Simulation summary

Q: What does GGA-PBE give for Sn3Bi2 (space group Pn-3m) (+3% uniaxial strain along [111])?
A: The E<sub>strain</sub> is 0.378 meV/atom and the uniaxial normal stress (compression negative) is 0.085 GPa.